## AgAl3Y2 (space group Cm, monoclinic)
r2SCAN results
spin polarization of the current (negative for minority spin): 23 %
smallest unscreened plasma frequency for any polarisation direction: 2.98 eV
plasma frequency maximized over polarization directions: 3.67 eV
ρ_0λ: 21.2 10⁻¹⁶ Ω m²
ρ × λ (best axis): 17.3 10⁻¹⁶ Ω m²
ρλ along the worst axis: 25.7 10⁻¹⁶ Ω m²